DFT results

Formula, Space group, Theory, Total magnetic moment per atom [μ_B/atom]
Ba2Ni2Ir, R-3m, r2SCAN+rVV10, 0.00
Ba8InSn2, Immm, DFT (r2SCAN), 0.23